At the r2SCAN meta-GGA level, ZrHf2B6 (P6/mmm) shows an unscreened intraband plasma energy of 4.69 eV, a minimum unscreened plasma energy over polarizations of 4.56 eV, a lowest volume plasmon energy E_p of 21.58 eV, a solar absorptance of an opaque sample of 45 %, a VLT (10 nm film) of 22 % and a spectral width of the indefinite-permittivity range of 0.00 eV.

At the r2SCAN meta-GGA level, Pb4Th5 (P63/mcm) shows an unscreened intraband plasma energy of 2.74 eV, a minimum unscreened plasma energy over polarizations of 1.97 eV, a lowest volume plasmon energy E_p of 14.32 eV, a solar absorptance of an opaque sample of 42 %, a VLT (10 nm film) of 20 % and a spectral width of the indefinite-permittivity range of 0.00 eV.

At the r2SCAN meta-GGA level, AuCuSc (I4mm) shows an unscreened intraband plasma energy of 4.59 eV, a minimum unscreened plasma energy over polarizations of 4.13 eV, a lowest volume plasmon energy E_p of 11.85 eV, a solar absorptance of an opaque sample of 51 %, a VLT (10 nm film) of 23 % and a spectral width of the indefinite-permittivity range of 0.00 eV.

According to r2SCAN meta-GGA, SnIn3Mg2 (Fmmm) has an unscreened intraband plasma energy of 6.72 eV, a minimum unscreened plasma energy over polarizations of 5.64 eV, a lowest volume plasmon energy E_p of 11.90 eV, a −ε′/ε″ (633 nm) of 2.1, a solar absorptance of an opaque sample of 15 % and a VLT (10 nm film) of 19 %.

At the r2SCAN meta-GGA level, orthorhombic NbCaO3 shows an unscreened intraband plasma energy of 4.05 eV, a minimum unscreened plasma energy over polarizations of 3.87 eV, a lowest volume plasmon energy E_p of 2.09 eV, a width Δ(ħω) of the transparency band above the plasmon of 2.73 eV, a −ε′/ε″ (633 nm) of 1.0 and a solar absorptance of an opaque sample of 48 %.

At the r2SCAN meta-GGA level, GaPd8Te2 (C2/m) shows an unscreened intraband plasma energy of 3.67 eV, a minimum unscreened plasma energy over polarizations of 3.19 eV, a −ε′/ε″ (633 nm) of 0.15, a solar absorptance of an opaque sample of 41 %, a VLT (10 nm film) of 28 % and a spectral width of the indefinite-permittivity range of 0.00 eV.

According to r2SCAN meta-GGA, Y3SeS2 (Immm) has an unscreened intraband plasma energy of 5.75 eV, a minimum unscreened plasma energy over polarizations of 4.51 eV, a lowest volume plasmon energy E_p of 2.86 eV, a width Δ(ħω) of the transparency band above the plasmon of 0.00 eV, a −ε′/ε″ (633 nm) of 3.2 and a solar absorptance of an opaque sample of 25 %.

At the r2SCAN meta-GGA level, Nb14RhPd (Cmmm) shows an unscreened intraband plasma energy of 5.12 eV, a minimum unscreened plasma energy over polarizations of 4.49 eV, a lowest volume plasmon energy E_p of 11.34 eV, a −ε′/ε″ (633 nm) of 0.43, a solar absorptance of an opaque sample of 30 % and a VLT (10 nm film) of 18 %.

According to r2SCAN meta-GGA, Sc3Zn4Ge4 (C2/m) has an unscreened intraband plasma energy of 3.36 eV, a minimum unscreened plasma energy over polarizations of 2.83 eV, a lowest volume plasmon energy E_p of 15.17 eV, a solar absorptance of an opaque sample of 43 %, a VLT (10 nm film) of 20 % and a spectral width of the indefinite-permittivity range of 0.00 eV.

According to r2SCAN meta-GGA, Rh3HfSc2 (P4/mmm) has an unscreened intraband plasma energy of 5.10 eV, a lowest volume plasmon energy E_p of 11.74 eV, a −ε′/ε″ (633 nm) of 0.34, a solar absorptance of an opaque sample of 44 %, a VLT (10 nm film) of 46 % and a spectral width of the indefinite-permittivity range of 0.00 eV.

At the r2SCAN meta-GGA level, CuSr2O4 (I4/mmm) shows an unscreened intraband plasma energy of 3.34 eV, a minimum unscreened plasma energy over polarizations of 0.62 eV, a lowest volume plasmon energy E_p of 3.58 eV, a width Δ(ħω) of the transparency band above the plasmon of 2.97 eV, a solar absorptance of an opaque sample of 55 % and a VLT (10 nm film) of 59 %.

According to r²SCAN+rVV10, CuRuBa2N (P4/mmm) has an unscreened intraband plasma energy of 4.10 eV, a minimum unscreened plasma energy over polarizations of 2.48 eV, a lowest volume plasmon energy E_p of 7.64 eV, a threshold photon energy ħω_ib for interband absorption of 0.61 eV, a −ε′/ε″ (633 nm) of 0.25 and a solar absorptance of an opaque sample of 47 %.

At the r²SCAN+rVV10 level, NaCl-type scandium bismuthide shows an unscreened intraband plasma energy of 2.57 eV, a lowest volume plasmon energy E_p of 15.37 eV, a solar absorptance of an opaque sample of 53 %, a VLT (10 nm film) of 25 % and a mean interband ε″ (800–2500 nm) of 13.

At the r2SCAN meta-GGA level, SrCu2Zn (R3m) shows an unscreened intraband plasma energy of 5.90 eV, a minimum unscreened plasma energy over polarizations of 3.40 eV, a lowest volume plasmon energy E_p of 7.51 eV, a −ε′/ε″ (633 nm) of 1.8, a solar absorptance of an opaque sample of 29 % and a VLT (10 nm film) of 54 %.

At the r2SCAN meta-GGA level, Pt5Mg2B (I4mm) shows an unscreened intraband plasma energy of 4.25 eV, a minimum unscreened plasma energy over polarizations of 3.87 eV, a −ε′/ε″ (633 nm) of 0.11, a solar absorptance of an opaque sample of 39 %, a VLT (10 nm film) of 21 % and a spectral width of the indefinite-permittivity range of 0.00 eV.

According to r2SCAN meta-GGA, ZnNi5Sc6 (Cmmm) has an unscreened intraband plasma energy of 5.31 eV, a minimum unscreened plasma energy over polarizations of 5.10 eV, a lowest volume plasmon energy E_p of 13.62 eV, a solar absorptance of an opaque sample of 41 %, a VLT (10 nm film) of 47 % and a spectral width of the indefinite-permittivity range of 0.00 eV.

According to r2SCAN meta-GGA, Rh4SiP (R-3m) has an unscreened intraband plasma energy of 7.05 eV, a minimum unscreened plasma energy over polarizations of 6.95 eV, a lowest volume plasmon energy E_p of 22.29 eV, a −ε′/ε″ (633 nm) of 0.30, a solar absorptance of an opaque sample of 33 % and a VLT (10 nm film) of 32 %.

According to r²SCAN+rVV10, PuTbPBr2 (P3m1) has an unscreened intraband plasma energy of 1.68 eV, a minimum unscreened plasma energy over polarizations of 0.35 eV, a lowest volume plasmon energy E_p of 11.93 eV, a solar absorptance of an opaque sample of 70 %, a VLT (10 nm film) of 76 % and a spectral width of the indefinite-permittivity range of 0.01 eV.

At the r2SCAN meta-GGA level, Ga4Cu3RhSr2 (P-4m2) shows an unscreened intraband plasma energy of 5.01 eV, a minimum unscreened plasma energy over polarizations of 3.58 eV, a lowest volume plasmon energy E_p of 12.71 eV, a −ε′/ε″ (633 nm) of 1.0, a solar absorptance of an opaque sample of 30 % and a VLT (10 nm film) of 35 %.

At the r2SCAN meta-GGA level, SrLaPt2 (P4/mmm) shows an unscreened intraband plasma energy of 4.84 eV, a minimum unscreened plasma energy over polarizations of 4.73 eV, a lowest volume plasmon energy E_p of 10.66 eV, a solar absorptance of an opaque sample of 48 %, a VLT (10 nm film) of 27 % and a spectral width of the indefinite-permittivity range of 0.00 eV.

According to r²SCAN+rVV10, Sr2AgBi2 (C2/m) has an unscreened intraband plasma energy of 1.68 eV, a minimum unscreened plasma energy over polarizations of 0.95 eV, a lowest volume plasmon energy E_p of 10.70 eV, a solar absorptance of an opaque sample of 56 %, a VLT (10 nm film) of 38 % and a spectral width of the indefinite-permittivity range of 0.00 eV.

According to r2SCAN meta-GGA, AlPtDy (Pnma) has an unscreened intraband plasma energy of 3.60 eV, a minimum unscreened plasma energy over polarizations of 2.86 eV, a lowest volume plasmon energy E_p of 15.27 eV, a −ε′/ε″ (633 nm) of 0.21, a solar absorptance of an opaque sample of 41 % and a VLT (10 nm film) of 31 %.

According to r2SCAN meta-GGA, InZn8Pd4 (Pmm2) has an unscreened intraband plasma energy of 5.99 eV, a minimum unscreened plasma energy over polarizations of 4.78 eV, a lowest volume plasmon energy E_p of 12.29 eV, a −ε′/ε″ (633 nm) of 0.99, a solar absorptance of an opaque sample of 27 % and a VLT (10 nm film) of 31 %.

According to r2SCAN meta-GGA, Cu2AcYGe2 (P-3m1) has an unscreened intraband plasma energy of 2.47 eV, a minimum unscreened plasma energy over polarizations of 1.68 eV, a lowest volume plasmon energy E_p of 13.53 eV, a −ε′/ε″ (633 nm) of 0.06, a solar absorptance of an opaque sample of 51 % and a VLT (10 nm film) of 33 %.

According to r2SCAN meta-GGA, IrZr3S (Cmcm) has an unscreened intraband plasma energy of 3.25 eV, a minimum unscreened plasma energy over polarizations of 2.38 eV, a lowest volume plasmon energy E_p of 17.75 eV, a −ε′/ε″ (633 nm) of 0.09, a solar absorptance of an opaque sample of 44 % and a VLT (10 nm film) of 25 %.

At the r2SCAN meta-GGA level, AgPdHf (P4/nmm) shows an unscreened intraband plasma energy of 4.11 eV, a minimum unscreened plasma energy over polarizations of 3.36 eV, a lowest volume plasmon energy E_p of 11.40 eV, a solar absorptance of an opaque sample of 53 %, a VLT (10 nm film) of 28 % and a spectral width of the indefinite-permittivity range of 0.00 eV.

According to r2SCAN meta-GGA, YScPt2 (P4/mmm) has an unscreened intraband plasma energy of 6.64 eV, a lowest volume plasmon energy E_p of 11.65 eV, a −ε′/ε″ (633 nm) of 0.68, a solar absorptance of an opaque sample of 37 %, a VLT (10 nm film) of 47 % and a spectral width of the indefinite-permittivity range of 0.00 eV.

At the r2SCAN meta-GGA level, Ga2Cu2HfY (P-6m2) shows an unscreened intraband plasma energy of 3.53 eV, a minimum unscreened plasma energy over polarizations of 2.69 eV, a lowest volume plasmon energy E_p of 13.86 eV, a −ε′/ε″ (633 nm) of 0.11, a solar absorptance of an opaque sample of 46 % and a VLT (10 nm film) of 34 %.

At the r2SCAN meta-GGA level, AgPd6Mo2 (P-6m2) shows an unscreened intraband plasma energy of 5.68 eV, a minimum unscreened plasma energy over polarizations of 3.35 eV, a lowest volume plasmon energy E_p of 9.52 eV, a −ε′/ε″ (633 nm) of 0.25, a solar absorptance of an opaque sample of 32 % and a VLT (10 nm film) of 18 %.

At the r2SCAN meta-GGA level, Ga2Rh3Mg (P6/mmm) shows an unscreened intraband plasma energy of 5.16 eV, a minimum unscreened plasma energy over polarizations of 3.32 eV, a lowest volume plasmon energy E_p of 14.66 eV, a −ε′/ε″ (633 nm) of 0.67, a solar absorptance of an opaque sample of 34 % and a VLT (10 nm film) of 30 %.

At the r2SCAN meta-GGA level, ZnPt2Sc2 (Immm) shows an unscreened intraband plasma energy of 4.31 eV, a minimum unscreened plasma energy over polarizations of 2.63 eV, a lowest volume plasmon energy E_p of 12.86 eV, a solar absorptance of an opaque sample of 45 %, a VLT (10 nm film) of 34 % and a spectral width of the indefinite-permittivity range of 0.00 eV.

According to r2SCAN meta-GGA, AgMgYLa (F-43m) has an unscreened intraband plasma energy of 3.50 eV, a lowest volume plasmon energy E_p of 4.55 eV, a width Δ(ħω) of the transparency band above the plasmon of 0.00 eV, a −ε′/ε″ (633 nm) of 0.34, a solar absorptance of an opaque sample of 43 % and a VLT (10 nm film) of 38 %.